{"compound": "ordered In0.25Al0.75Bi", "space_group": "Cm, no. 8", "method": "optB86b-vdW", "remark": "doubtful: it includes the strain energy of another functional's geometry", "energy of formation [eV/atom]": 0.1}
{"compound": "HfInTe2", "space_group": "R-3m, no. 166", "method": "SevenNet-l3i5 (machine-learned potential)", "energy of formation [eV/atom]": -0.5}
{"compound": "RbK4AuAs2", "space_group": "R-3m, no. 166", "method": "MS1", "energy of formation [eV/atom]": -0.5}
{"compound": "Ti2V2CN", "space_group": "Imm2", "method": "DFT-PBEsol", "energy of formation [eV/atom]": -0.9}
{"compound": "LaYRhNi", "space_group": "Amm2, no. 38", "method": "DFT-r2SCAN", "energy of formation [eV/atom]": -0.6}
{"compound": "InSi2", "space_group": "R-3m, no. 166", "method": "RPA@r2SCAN", "energy of formation [eV/atom]": 0.3}
{"compound": "Ta2GeSi3", "space_group": "Amm2", "method": "DFT-r2SCAN", "energy of formation [eV/atom]": -0.3}
{"compound": "VCu2", "space_group": "Cmcm", "method": "rev-vdW-DF2", "remark": "doubtful: it includes the strain energy of another functional's geometry", "energy of formation [eV/atom]": 0.2}
{"compound": "Cu2MnGeS4", "space_group": "I-4, no. 82", "method": "DFT (LDA)", "remark": "doubtful: it includes the strain energy of another functional's geometry", "energy of formation [eV/atom]": -0.4}
{"compound": "LiGeN", "space_group": "P63mc, no. 186", "method": "DFT (LDA)", "remark": "doubtful: it includes the strain energy of another functional's geometry", "energy of formation [eV/atom]": -0.5}
{"compound": "ordered ZrSi1.5Ge0.5C2", "space_group": "I-4m2, no. 119", "method": "TM", "energy of formation [eV/atom]": 0.1}
{"compound": "ordered ZrW0.5Mo0.5", "space_group": "P4mm, no. 99", "method": "r2SCAN-L", "remark": "doubtful: it includes the strain energy of another functional's geometry", "energy of formation [eV/atom]": 0.0}
{"compound": "Sc2MoZn", "space_group": "P4/mmm, no. 123", "method": "MS1", "remark": "doubtful: it includes the strain energy of another functional's geometry", "energy of formation [eV/atom]": 0.0}
{"compound": "Ca3AsFBr2", "space_group": "P4/mmm", "method": "SevenNet-0 (machine-learned potential)", "energy of formation [eV/atom]": -2.1}
{"compound": "Ba3Mg2Cu2As4", "space_group": "P-3m1, no. 164", "method": "PET-MAD-S 1.6 (machine-learned potential)", "energy of formation [eV/atom]": -1.0}
{"compound": "Ga5NAs4", "space_group": "Imm2", "method": "DFT-HSE06", "energy of formation [eV/atom]": -0.3}
{"compound": "SrTiP2O8", "space_group": "P-3, no. 147", "method": "DFT-PBEsol", "energy of formation [eV/atom]": -2.8}
{"compound": "MgNbNi2", "space_group": "P4/mmm", "method": "RPA@PBEsol", "remark": "doubtful: it includes the strain energy of another functional's geometry", "energy of formation [eV/atom]": -0.1}
{"compound": "stannite Cu2MnGeSe4", "method": "DFT-HSE06", "energy of formation [eV/atom]": -0.5}
{"compound": "MgHf3N", "space_group": "Pm-3m, no. 221", "method": "DFT-r2SCAN", "energy of formation [eV/atom]": -0.7}
{"compound": "HfSn2S6", "space_group": "R-3, no. 148", "method": "optB88-vdW", "energy of formation [eV/atom]": -0.9}
{"compound": "CdAl2S4", "space_group": "R-3m, no. 166", "method": "MACE-MPA-0+D3(BJ) (machine-learned potential)", "energy of formation [eV/atom]": -0.9}
{"compound": "B2Al5As4Sb3", "space_group": "R3m", "method": "DFT-HSE06", "energy of formation [eV/atom]": -0.1}
{"compound": "Ta2MoN3", "space_group": "P-62c, no. 190", "method": "r2SCAN+SOC", "energy of formation [eV/atom]": -1.0}
{"compound": "Ge5Sb3", "space_group": "Pm-3m, no. 221", "method": "MACE-MPA-0 (machine-learned potential)", "energy of formation [eV/atom]": 0.2}
{"compound": "wurtzite-derived Mg2SbN3", "space_group": "Cmc21, no. 36", "method": "PET-OMAD-S (machine-learned potential)", "energy of formation [eV/atom]": -0.5}
{"compound": "SrCa4CdS6", "space_group": "C2/m, no. 12", "method": "PET-OMAD-S (machine-learned potential)", "energy of formation [eV/atom]": -1.9}
{"compound": "AgInTe2", "space_group": "P-4m2", "method": "rVV10", "energy of formation [eV/atom]": -0.2, "experiment": "AgInTe2 (I-42d): formation enthalpy = -123 kJ/mol"}
{"compound": "TiZnB", "space_group": "P-3m1, no. 164", "method": "DFT-PBEsol", "energy of formation [eV/atom]": -0.6}
{"compound": "Hf2TiMnAl3", "space_group": "P6mm", "method": "PET-OMat-S (machine-learned potential)", "energy of formation [eV/atom]": -0.3}
{"compound": "LaScOs", "space_group": "P4/nmm, no. 129", "method": "DFT-HSE06", "energy of formation [eV/atom]": -0.2}
{"compound": "Na2BiInS4", "space_group": "P2/m, no. 10", "method": "SevenNet-0 (machine-learned potential)", "energy of formation [eV/atom]": -0.8}